Calculated properties

F-terminated m-HfO2(-111) (18.3 F nm⁻²), N atom (bonded to 2 C and Ta; N-C 1.45 Å, N-Ta 2.04 Å) of intact adsorbed Ta(NMe2)5, at a coverage of 0.76/nm²
functional: r2SCAN ΔSCF on r2SCAN+rVV10 geometries
remark: not checked against measurements; the surface is metastable, as it has a lower form; a bond of the surface opens
nitrogen 1s core-level binding-energy shift relative to N bonded to 2 C and Ta in gaseous Ta[N(CH3)2]5, mean of 5 atoms of this kind: 2.97 eV
initial state contribution to the N 1s XPS shift relative to N bonded to 2 C and Ta in Ta(NMe2)5 vapour, mean of 5 such atoms: 3.73 eV
final-state effect in the N 1s core-level binding energy shift with respect to N coordinated to 2 C and Ta in gas-phase PDMAT, averaged over 5 such atoms: -0.76 eV

reaction Ni(tmeda)Cl2* → Ni(CH3N(CH3)CH2CHN(CH3)CH3)Cl2* + H* on Al/Ni-terminated NiAl(110) precovered with 7.3 CH3 per nm², 1.64 nm² cell, tmeda: tetramethylethylenediamine
functional: RPBE//rev-vdW-DF2
remark: may be bound too weakly, as this method favours another spin
transition-state energy referenced to the vapour-phase reactant: 3.78 eV
ΔETS relative to the clean surface (gas-phase reference for both): 1.23 eV